1. Sb_4 adsorbed on the (2×1) O/W(110) surface with 0.50 ML O in triply coordinated sites, unreacted with the surface: r2SCAN+rVV10 (remark: this method missed its lab check; a larger cell may hold a lower, longer shape; the flat form isn't level) E(heaped or upright) − E(flat-lying) 0.94 eV
2. InGaZnO4 (P2/m), Au(Ga) center, Ga and Zn ordered in rows, charge -1, spin 1/2, about Cs symmetry, nucleus: O with 2 Zn at 1.90 Å, 1 Ga at 1.94 Å and 1 Au at 2.35 Å, 2.35 Å from the atom with the most spin: r2SCAN on HSE06 geometries nuclear quadrupole coupling constant of ¹⁷O 0.66 MHz, spin-up minus spin-down electron count in the atom's Voronoi cell 0.066 electrons
3. low-cristobalite SiO2(101) (single-silanol coverage: 4.9 nm⁻²), band of the bend of OH bonded to Si (mixed with the Si-O stretch of OH bonded to Si; the lower in wavenumber of 2 such; 3 modes per cell) at the reacting site before the step O-MoOCl3* + H → O-MoOCl2* + HCl (earlier: MoOCl4 binds at O-H and loses Cl as HCl), 1.6 nm² cell: PBEsol (remark: not checked against measurements; rough, from few k-points) in-plane IR intensity per cell (x + y) 530 km/mol
4. short-circuited SrVO3(001)/wurtzite GaN(0001)/SrVO3(001) capacitor with VO2-terminated electrodes, 8 cation planes thick, cubic perovskite SrVO3 strained to fit the film, abrupt single-domain model, at the interface that the polarization points away from: r2SCAN+rVV10 (remark: not checked against measurements; an electrode reconstructed) d(outermost film cations–first electrode plane) 2.90 Å, first-layer buckling of the electrode 0.68 Å, Q_Bader/A of the electrode's nearer half 2.75 e/nm², mean Bader charge on the outermost nitrogen atoms of the film -1.53 e, maximum vertical offset Δz of the film's N from its outermost cations (positive toward the electrode) 0.86 Å
5. amorphous In-Ga-Zn oxide (In:Ga:Zn = 2:3:1), In atom (bonded to 5 O; 3.64 Å from the defect) at an O vacancy holding one H (charge -1; as H on metal; the missing O was bonded to 2 In and 2 Ga; nearest metals Ga at 1.8 Å, In at 2.4 Å, Ga at 2.5 Å, In at 3.1 Å and In at 3.3 Å): r2SCAN (remark: such values missed their lab check, which had only other elements; a learned potential made the glass; it may ionize in a larger cell; metals trap two of the electrons, and in HSE06 such forms are almost never as stable as charge +1) ¹¹⁵In quadrupolar coupling constant C_Q 201 MHz, EFG asymmetry parameter η 0.60
6. amorphous ternary oxide containing indium and zinc in a mole ratio of 1 to 5, Zn atom (bonded to 4 O; 2.60 Å from the defect) at interstitial H (charge +1; as a hydroxyl; nearest metals Zn at 2.3 Å, Zn at 2.4 Å, Zn at 2.5 Å, Zn at 2.6 Å and Zn at 3.1 Å): LAK on r2SCAN geometries (remark: such values missed their lab check; a learned potential made the glass; the sign means little, as η is near 1) ⁶⁷Zn NMR quadrupolar coupling parameter C_Q 12.9 MHz
7. the reaction BH3* → BH2* + H* on Rh(111) precovered with 11.9 F per nm², 1.01 nm² cell: harmonic transition-state theory on optB88-vdW//rev-vdW-DF2 (remark: the same calculation in rev-vdW-DF2 missed its lab check on clean surfaces' barriers) log10 of the rate constant of the forward reaction in s⁻¹ at 200 °C 9.9, log10 of the rate constant of the forward reaction in s⁻¹ at 300 °C 10.5, log10 of the rate constant of the forward reaction in s⁻¹ at 400 °C 10.9, log10 of the site-normalized backward rate constant in s⁻¹ at unit coverages, 300 °C 12.2
8. unmodified cobalt (0001), ordered monolayer of the phosphonic acid C12H24F3O3P (R-PO(OH)2 → RPO3H* + ½ H2, R = 12,12,12-trifluorododecyl), 3.17 molecules per nm², 1 per cell: optB88-vdW on rev-vdW-DF2 geometries (remark: not checked against measurements; uncertain by about 0.2 μB) spin moment change Δm_s of the FM slab on coating 0.1 μB per molecule
9. ordered Hf0.5Zr0.5O2 (Pc), Vac(O)-La(Zr) complex, on the O site with 1 Hf + 2 Zr neighbours at a mean 2.11 Å, net spin 1 μB at charge +2 and 0 μB at charge +1: r2SCAN (remark: one charge would lose its carrier to a band; such values missed their lab check) effective harmonic phonon energy of the q = +2 potential energy curve in the +2/+1 configuration coordinate diagram 24 meV, reorganisation energy λ for q = +1, starting at the q = +2 equilibrium geometry 1.05 eV, S_HR in charge state +1, from the geometry of charge state +2 29, effective harmonic phonon energy of the q = +1 potential energy curve in the +2/+1 configuration coordinate diagram 30 meV, PL FWHM (0 K, electron capture, initial charge +2) 0.55 eV
10. an O vacancy near the interface of monoclinic ZrO2(001) on amorphous SiO2, 0.8 Å into the monoclinic ZrO2 from interface 2, at a site bonded to 2 Zr: HSE06 (remark: one site in one model; this method missed its lab check) ε_vert(-1→0) − E_VBM(monoclinic ZrO2) 4.15 eV, E_relax after vertical transition (-1 → 0) 0.92 eV, total mass-weighted displacement, 0/-1 2.7 amu^½ Å
11. non-crystalline HfO2 layer over a non-crystalline In3GaZn2O8 underlayer, Zn atom (bonded to 3 O at 1.85 to 1.94 Å; 2.1 Å from the defect's centre; 1.5 Å into the amorphous In3GaZn2O8 from the interface) at an O vacancy (charge +2; 0.5 Å into the amorphous In3GaZn2O8 from the interface) in a stack: PBEsol ΔSCF on HSE06 geometries (remark: atoms' shifts narrowly missed their lab check; one small model of the interface; includes a wider rearrangement of the stack) ΔE_B(Zn 2p) relative to the same atom in the defect-free system 1.30 eV, initial-state term of ΔE_B(Zn 2p) relative to the same atom in the defect-free model 1.48 eV, final-state component of the Zn 2p CLS vs. the same atom in the defect-free cell -0.18 eV
12. the gas-phase dissociative ionization e⁻ + ZrH(vinyl)3 → Zr(vinyl)3 + H⁺ + 2 e⁻: ωB97M-V//ωB97X-D3(BJ) (remark: not checked against measurements) thermochemical onset at 0 K 16.47 eV